DFT results

When Si (#227) (uniaxial strain ε_zz, z ⊥ (110), ε_xx = ε_yy = ε_xy = 0) is calculated with r²SCAN, the in-plane normal stress σ_[001] at σ_max (+ for tension) is 7.28 GPa, the tension-positive in-plane direct stress at right angles to [001] at the highest stress reached is 2.84 GPa, the min. Si-Si distance at max. stress (neighbors defined at zero strain) is 2.39 Å and the longest Si–Si bond length at peak stress (bonds as defined in the unstrained crystal) is 2.76 Å.